Calculated properties

the Σ9 (221)[1-10] symmetric tilt grain boundary in CsCl-type RuAl
functional: r²SCAN + Landauer transport
remark: this method missed its lab check on pure metals' clean boundaries
specific resistance: 0.839 fΩ m²
mean electron reflection probability: 53.6 %
areal Landauer conductance: 0.6392 ×10¹⁵ S/m²

antipolar orthorhombic Pbca ZrO2 with cation fractions of 6.25% aluminum and 6.25% tantalum, fully relaxed, single Zr28Al2Ta2O64 SQS
functional: r²SCAN+rVV10
unit-cell volume per cation site: 33.00 Å³

3C-SiC (F-43m) with As on 3.12% of the Si sites (1.5×10²¹ cm⁻³), periodic array of neutral dopants, at the undoped r2SCAN lattice, no spin-orbit coupling
functional: TASK on r²SCAN geometries
remark: the same calculation in HSE06 missed its lab check
Fermi level relative to the valence band maximum: 2.634 eV
electron Drude effective mass: 0.351 m_e
bare plasma energy: 2.44 eV

CH2OH adsorbed on the Si-terminated Mo3Si(110) surface
functional: rev-vdW-DF2
shortest C–Si bond length between adsorbate and surface: 1.94 angstrom
shortest O–Mo bond length between adsorbate and surface: 2.34 angstrom
intra-adsorbate C–H bond length: 1.10 angstrom
intra-adsorbate C–O bond length: 1.47 angstrom
intra-adsorbate O–H bond length: 0.98 angstrom

amorphous Si3N4 surface with 4.3 NH2 nm⁻² and 4.3 NH nm⁻², (1,3-cyclohexadiene)(p-cymene)ruthenium adsorbed on a full inhibitor layer of acetic acid (bound by AcOH + NH2* → C2H3O2* + NH3; 4.3 per nm²), surface cell area 1.16 nm²
functional: r²SCAN+rVV10
remark: not checked against measurements; one patch of a glass that a learned potential made; the slab has a lower form
adsorption energy for molecular (undissociated) adsorption, negative if favourable: -0.95 eV

reaction Ru(C6H6)(chd)* → Ru(cyclo[CH2CHCHCHCHCH])(C6H6)* + H* on Ru(0001) precovered with 7.5 NH per nm², 1.59 nm² cell, chd: 1,3-cyclohexadiene
functional: RPBE//rev-vdW-DF2
remark: the reactant is unbound in this method, so this means little
reaction barrier measured from the adsorbed reactant: 1.48 eV

interstitial N at the asymmetric 52.2° grain boundary (3 -4 0)/(2 -11 10) (Σ75) in fcc Cu, site ranked 30 of 90 from the most stable by a learned potential, 1.04 solute atoms per nm²
functional: r²SCAN + Landauer transport
remark: this method missed its lab check on pure metals' clean boundaries
solute contribution to the specific grain boundary resistance: 0.122 fΩ m²
specific resistance: 0.318 fΩ m²
mean electron reflection probability: 27.1 %
areal Landauer conductance: 0.8517 ×10¹⁵ S/m²

an interstitial N2 molecule in amorphous In-Ga oxide (In:Ga = 1:1), mean over sites beside voids, Fermi level at the conduction band minimum, against N2 gas
functional: r2SCAN meta-GGA
remark: a learned potential made the glass; not checked against measurements; without dispersion
E_f (q = 0): 1.12 eV

cleavage of fluorine from surface-bound SiF3CH3, with SiF2CH3 and F both staying adsorbed, on tetragonal MoSi2(112) terminated by silicon
functional: r²SCAN+rVV10//rev-vdW-DF2
remark: not checked against measurements
ΔE of reaction with adsorbates at infinite separation: -0.81 eV

gaseous LaI3, name: lanthanum triiodide
functional: B2GP-PLYP-D3(BJ)//ωB97X-D3(BJ)
remark: not checked against measurements; probably a little low, as the bonds to iodine come out too short
VEA: 1.65 eV
negative-ion vertical detachment energy: 1.81 eV

amorphous In-Zn oxide (In:Zn = 1:3), Zn atom (bonded to 4 O; 3.37 Å from the defect) at an O vacancy holding one H (charge -1; as H on metal; the missing O was bonded to 1 In and 3 Zn; nearest metals In at 1.4 Å, Zn at 1.8 Å, Zn at 2.1 Å, Zn at 2.7 Å and Zn at 3.3 Å)
functional: HSE06 on r²SCAN geometries
remark: such values missed their lab check; a learned potential made the glass; it may ionize in a larger cell; metals trap two of the electrons, and in HSE06 such forms are almost never as stable as charge +1
⁶⁷Zn quadrupole coupling constant (C_Q): 19.5 MHz

amorphous indium zinc oxide with an atomic In:Zn ratio of 1:2, In atom (bonded to 6 O; 3.80 Å from the defect) at an O vacancy (charge +2; the missing O was bonded to 4 In; nearest metals In at 2.1 Å, In at 2.2 Å, In at 2.4 Å, In at 2.8 Å and Zn at 3.0 Å)
functional: r2SCAN meta-GGA
remark: such values missed their lab check, which had only other elements; a learned potential made the glass; includes a lasting rearrangement of the glass
¹¹⁵In NQCC (C_Q): 234 MHz
ηQ: 0.33